r²SCAN+rVV10 run on sphalerite-structure GaN:In (8.33 at.% of cations), cell and ions relaxed to zero stress, single Ga44In4N48 SQS cell (remark: not checked against measurements) finished: ΔE relative to wurtzite = 14.0 meV per formula unit